Calculated properties

crystal & symmetry & system & functional & result \\
\hline
monoclinic Na$_5$AuSe$_{12}$ & #4 & - & r2SCAN+rVV10 & formation energy -0.59 eV/atom \\
SbOBr & Pcca & - & DFT-HSE06 & calculated band gap 3.37 eV \\
rhombohedral RbSbTe$_2$ & #166 & - & DFT-r2SCAN & density 5.08 g/cm³; energy above competing phases 12 meV/atom; cohesive energy 2.56 eV/atom \\
monoclinic KHf$_2$S$_4$ & #10 & - & r2SCAN+rVV10 & magnetic moment 0.00 μB/atom \\
orthorhombic BiCl$_3$ & #58 & - & r2SCAN+D4 & holes' least distance to the next band, among the states near their edge 0.25 eV; hole mass in the lightest direction 0.98 mₑ; hole mass in the heaviest direction 3.11 mₑ; holes' distance to the next band at their edge 0.47 eV; mean mass of the heavier carrier 1.38 mₑ; ratio of the heavier carrier's mean mass to the lighter one's 1.31 \\
cubic LuRh$_2$Sn & #225 & - & DFT-r2SCAN & density 11.91 g/cm³; energy above competing phases 14 meV/atom; cohesive energy 5.49 eV/atom; states at Fermi level 0.50 per eV per atom \\
rhombohedral CsSbSe$_2$ & #166 & - & the Wannier-Mott model (on r2SCAN's masses and permittivity) & radius of the exciton by the Wannier-Mott model 18.8 Å; binding energy of the exciton by the Wannier-Mott model 0.043 eV \\
orthorhombic YSI & #59 & - & r2SCAN+rVV10 & formation energy -2.08 eV/atom \\
Zn3BeTe4 & R3m & - & r2SCAN+rVV10 & magnetic moment 0.00 μB/atom \\
NaLaZrO4 & Pnma & - & DFT-r2SCAN & volume 14.0 Å³/atom \\
Nb2Se9 & P-1 & - & r2SCAN+rVV10 & magnetic moment 0.00 μB/atom \\
rhombohedral Ba$_4$Pt$_5$Si$_3$ & #146 & - & DFT-PBE & magnetic moment 0.00 μB/atom \\
monoclinic HfTaNb$_4$ & #10 & - & linear response in PBEsol & electron-phonon coupling λ 1.17 \\
CaIr3BeB & P-6m2 & - & DFT-PBEsol & logarithmic mean energy of the phonons that couple 13.8 meV; London penetration depth without defects 46 nm; coherence length without defects 2358 nm; product of λ and the phonons' mean square energy 240 meV² \\
hexagonal W$_2$KrS$_4$ & #187 & - & r2SCAN+rVV10 & formation energy -0.77 eV/atom \\
tetragonal YAu$_2$Si$_2$ & #139 & - & DFT-PBE & volume 18.7 Å³/atom \\
orthorhombic Ti$_2$VB$_4$ & #44 & - & DFT-r2SCAN & volume 9.2 Å³/atom \\
hexagonal NaHg$_2$ & #191 & - & DFT-r2SCAN & magnetic moment 0.00 μB/atom \\
monoclinic Ag2TmAsS4 & P2 & - & a switching path (energies and Berry phases in r2SCAN+rVV10) & ideal switching field 12.3 MV/cm \\
trigonal TlCrSe$_2$ & #164 & - & DFT-r2SCAN & calculated band gap 0.00 eV \\
trigonal NaAs$_4$O$_6$Br & #162 & - & DFT-HSE06 & calculated band gap 4.15 eV \\
hexagonal CaIr$_3$B$_2$ & #191 & - & DFT-r2SCAN & magnetic moment 0.00 μB/atom \\
Cs3GaF6 & I4/m & - & DFT-HSE06 & calculated band gap 8.17 eV \\
LiBeF3 & P-421c & no spin & r2SCAN+rVV10 & calculated band gap 8.59 eV \\